DFT results

- SrZn₄Si₃ (strontium zinc silicide) (P4/mmm): hybrid DFT (HSE06) (remark: doubtful: it includes the strain energy of another functional's geometry) formation energy -0.2 eV per atom
- Sc2RuZn2 (I4/mmm): BEEF-vdW formation energy -0.4 eV per atom
- Zr₂Ta₃Nb₃O₁₂ (zirconium tantalum niobium oxide) (P1): BLYP (remark: doubtful: it includes the strain energy of another functional's geometry) formation energy -2.8 eV per atom
- ZrMoSi (zirconium molybdenum silicide) (P-62m): MACE-MPA-0 (machine-learned potential) formation energy -0.7 eV per atom
- Al₃InN₂P₂ (P3m1): hybrid DFT (HSE06) formation energy -0.4 eV per atom
- CaIn2SiGe (C2/m): rev-vdW-DF2 (remark: doubtful: it includes the strain energy of another functional's geometry) formation energy -0.2 eV per atom
- NbVAl2 (I4/mmm): PET-MAD-S 1.6 (machine-learned potential) formation energy -0.3 eV per atom
- Y₂NiSi (yttrium nickel silicide) (Amm2): MACE-MPA-0 (machine-learned potential) formation energy -0.7 eV per atom
- alpha-rubidium azide: DFT (r2SCAN) formation energy -0.2 eV per atom [measured: formation enthalpy -0.42 kJ/mol (298 K)]
- Mg₂Hg₂Zn₃Te₇ (magnesium mercury zinc telluride) (R3m): AM05 (remark: doubtful: it includes the strain energy of another functional's geometry) formation energy -0.4 eV per atom
- PbSn2S2Se (Cmc21): DFT (LDA) (remark: doubtful: it includes the strain energy of another functional's geometry) formation energy -0.5 eV per atom
- C₅Si₃ (Pm): DFT-PBEsol formation energy 0.1 eV per atom
- Li₃Y₆Al₂In intermetallic (Immm): PET-OMat-S (machine-learned potential) formation energy -0.3 eV per atom
- HfTiIr₂ intermetallic (Imma): rMS-RPBEl formation energy -0.9 eV per atom
- Cd2HgZnSeS3 (Pmm2): DFT-PBEsol formation energy -0.5 eV per atom
- SrCO₃ (strontium carbonate) (C2/m): DFT-PBEsol formation energy -2.3 eV per atom [measured: SrCO3 (SOL-A): formation enthalpy -2.5286 eV/atom (298 K)]